Simulation summary

lanthanum zinc phosphide LaZn2P2 in No. 139, lattice parameters set to LaCu2P2 values by DFT-PBEsol => lowest optical-branch frequency at the BZ center (negative for an imaginary mode) 113.3 1/cm
SnCoGe in F-43m by PET-OMAD-S (machine-learned potential) (remark: without LO-TO splitting) => highest phonon wavenumber at q = 0 (without LO–TO splitting) 208 1/cm
V6RuPd intermetallic in No. 200 by DFT-HSE06 => N(E) within ~0.2 eV of EF 0.435 states/eV per atom
Y2PdAl6 intermetallic in No. 164 by DFT (LDA) => N(E) within ~0.2 eV of EF 0.479 states/eV per atom
AlB2N3 in No. 44, P = 20 GPa by DFT-PBEsol => atomic volume 6.8 Å^3/atom
Sb4AlN5 in No. 119 by DFT (LDA) => N(E) within ~0.2 eV of EF 0.280 states/eV per atom
LaTaNbPt2 intermetallic in No. 119 by DFT (LDA) => N(E) within ~0.2 eV of EF 1.329 states/eV per atom
Rh4S3OCl4 in P3m1 by rVV10 (remark: without LO-TO splitting) => highest phonon wavenumber at q = 0 (without LO–TO splitting) 469 1/cm
Sr3ZnIn2 intermetallic in No. 123 by SG4 => N(E) within ~0.2 eV of EF 0.619 states/eV per atom
Ti2CN in No. 59 by DFT-r2SCAN => electron-phonon coupling strength λ 0.407, average distance an electron travels between collisions at 300 K 7.587 nm
magnesium indium carbide Mg6In2C in No. 123 by DFT-PBEsol => modulus of rigidity (Hill average) 37.57 GPa, E_Hill 90.76 GPa, C11 96.04 GPa, C12 37.08 GPa, C13 29.87 GPa, C33 82.57 GPa
Rh5Cu intermetallic in No. 123 by HISS => atomic volume 13.2 Å^3/atom
barium hafnium zirconium oxide Ba2HfZrO6 in No. 225, under biaxial strain of -3% in the (001) plane, other dimensions fixed by DFT-r2SCAN => mean nearest-neighbour distance 2.204 Å, d_min(Zr–first shell) 2.040 Å, longest Zr–X distance (X = first-shell neighbor) 2.106 Å
HfTaW in Imma by DFT (LDA) => formation enthalpy -0.07 eV atom⁻¹
manganese zinc telluride MnZn3Te4 in No. 111, +0.8% equibiaxial strain in (110) by DFT-HSE06 => magnetic moment per atom 0.00 μB per atom
Cd2GeSe4 in No. 121, +1.6% equibiaxial strain in (001) by DFT-PBEsol => ΔE vs. the undeformed cell 1.090 meV per atom, mean in-plane normal stress in the tension-positive convention 0.398 GPa
Pt3Se4Te2 in P3m1, at 1 GPa by r²SCAN+D3(BJ) => lattice constant a 3.847 Å, unit-cell edge length c 15.05 Å, mass per unit volume 9.954 g/cm^3, mean nearest-neighbour distance 2.570 Å, d_min(Se–first shell) 2.538 Å, longest Se–X distance (X = first-shell neighbor) 2.564 Å
Al7P4As3 in No. 146 by r²SCAN+SOC => hole eff. mass (directional harmonic avg.) 0.336 m_e
AlBN2 in No. 6, -1% [100] uniaxial strain by r²SCAN+rVV10 (remark: without LO-TO splitting) => highest phonon wavenumber at q = 0 (without LO–TO splitting) 1425 1/cm
lutetium scandium gold oxide LuScAu2O6 in No. 10, under biaxial strain of +4.5% in the (100) plane, other dimensions fixed by DFT-HSE06 => theoretical E_gap 1.43 eV
Ga3AlPSb3 in No. 8, +1% equibiaxial strain in (010) by DFT-PBEsol => ΔE vs. the undeformed cell 1.981 meV per atom, mean in-plane normal stress in the tension-positive convention 1.178 GPa
Sc3GeO in No. 221, lattice parameters set to Sc3SnO values by WC => N(E) within ~0.2 eV of EF 1.030 states/eV per atom
delafossite PdCoO2 in R-3m, +1.6% biaxial strain in the (10-10) plane, other dimensions held by r²SCAN+SOC => N(E) within ~0.2 eV of EF 0.142 states/eV per atom, ΔE vs. the undeformed cell 9.413 meV per atom, mean in-plane normal stress in the tension-positive convention 8.855 GPa
Hg5Se2Te3 in No. 160 by DFT (LDA) => modulus of rigidity (Hill average) 14.24 GPa, E_Hill 38.99 GPa, C11 73.49 GPa, C12 39.79 GPa, C13 34.98 GPa, C33 78.44 GPa